Calculations on MoSeO5 [Cm, #8] with r²SCAN+U yield a volumetric mass density of 3.60 g/cc.